Calculated properties

Formula & Symmetry & Case & Theory & Remark & Result & experiment \\
\hline
Pd$_5$Se$_4$ & P2$_1$/c, no. 14 & - & r²SCAN & - & E$_{form}$ -0.33 eV/atom & - \\
Ca2Mg(BO3)2 & C2/m & - & HSE & - & calculated minimum vertical gap between the valence and conduction bands 6.30 eV & - \\
CuLiGe & P4/nmm, no. 129 & - & r²SCAN & - & K$_0$ 38 GPa & - \\
Rh$_9$Tb$_2$B$_6$ & P6/mmm, no. 191 & - & r²SCAN & - & density 9.50 g/cm^3; energy relative to competing phases -30 meV atom⁻¹; N(E$_F$) 0.18 per eV per atom & - \\
KRuP & P4/nmm & - & r2SCAN+rVV10 & - & shear modulus 15 GPa; E 36 GPa & - \\
cadmium diarsenide (CdAs$_2$) & I4$_1$22, no. 98 & - & HSE & - & calculated minimum vertical gap between the valence and conduction bands 1.50 eV & - \\
Cr$_2$FeLi$_3$O$_6$ & C2/m, no. 12 & - & r2SCAN+U & - & density 4.32 g/cm^3; energy relative to competing phases 9 meV atom⁻¹ & - \\
Sn$_2$Zn$_2$As$_3$P & C2, no. 5 & - & r²SCAN & - & shear modulus 38 GPa; E 94 GPa & - \\
Au$_3$NiSc$_4$ & P4/mmm, no. 123 & - & the RPA on the bulk modulus (on r2SCAN's orbitals) & - & RPA bulk modulus 117.6 GPa & - \\
Zr2Co2Zn & Immm & - & the RPA on formation and cohesion (on r2SCAN's orbitals) & from hcp Zr and ferromagnetic hcp Co & formation energy in the random phase approximation -0.29 eV/atom & - \\
MgSr$_2$BaO$_4$ & Cmmm, no. 65 & - & r²SCAN & - & E$_{form}$ -2.71 eV/atom & - \\
Ba8HfTi7O24 & I4mm & - & r²SCAN & - & total magnetic moment per atom 0.00 μB/atom & - \\
Ga$_2$Pd & Fm-3m, no. 225 & - & r²SCAN & - & relative energy of the rutile phase 189 meV atom⁻¹ & - \\
δ-MoN & P63mc & - & r²SCAN & - & density 9.09 g/cm^3; energy of cohesion 5.72 eV/atom; N(E$_F$) 0.34 per eV per atom & MoN (phase not stated): density 9180 kg/m³ \\
AgGa(SeO4)2 & R-3 & (0001) surface & r2SCAN+rVV10 & - & surface energy 0.35 J m-2 & - \\
MnFeGa & P63/mmc & (10-12) surface & r²SCAN & - & surface energy 1.59 J m-2 & - \\
Cu$_5$O$_{10}$As$_2$ & P-1, no. 2 & - & r2SCAN+U & - & mean atomic volume 12.0 A^3/atom & - \\
K3FeAs2O6 & P-3m1 & - & r2SCAN+U & with a gain too small to trust & spin-spiral period 7 angstrom; deviation from collinearity of the nearest mutually rotated spins in the spin spiral 60 °; spin-spiral rotation angle per unit length 502 ° per nm & - \\
BeCr$_5$B$_4$ & P4/m, no. 83 & - & r²SCAN & - & K$_0$ 298 GPa & - \\
AuCa$_2$Si$_2$(3 1 -2) slab & C2/m, no. 12 & - & r²SCAN & - & vacuum work function 3.43 eV & - \\
AlScTe$_3$ & Ama2, no. 40 & - & r2SCAN+rVV10 & the crystal is unstable & −ΔE$_{rxn}$ for O$_2$ uptake 9.84 eV per molecule & - \\
NaHgPO4 & Cmcm & - & r2SCAN, quasi-harmonic to first order & - & r2SCAN-calculated average linear thermal expansivity at room temperature 16.6 ppm/°C; thermodynamic Gruneisen parameter γ$_{th}$ at room temperature from the r2SCAN meta-GGA 1.35; isochoric temperature derivative of pressure at room temperature from r2SCAN 3.18 MPa/K; coefficient of thermal expansion α$_a$ in the a direction at room temperature calculated with r2SCAN 20.9 ppm/°C; linear thermal expansion coefficient along the b axis at room temperature (r2SCAN) 23.9 ppm/°C; c-axis CTE at room temperature (r2SCAN) 5.1 ppm/°C & - \\
Ga2AlAsSe3 & Cm & - & AFQMC on cohesion (against r2SCAN+rVV10) & - & auxiliary-field quantum Monte Carlo correction to the cohesive energy -0.07 eV/atom & - \\
GaFe$_3$Li$_4$O$_8$ & R-3m, no. 166 & - & HSE & - & HSE06 Young's modulus 197 GPa; shear modulus 78.3 GPa; Heyd–Scuseria–Ernzerhof (HSE06) bulk modulus B 135 GPa & - \\